Simulation summary

We ran r²SCAN on sodium hexafluoroarsenate (space group #148) and found that its high-frequency relative permittivity is 1.90.

When barium squarate (space group #140) is calculated with r²SCAN, the high-frequency relative permittivity is 3.17.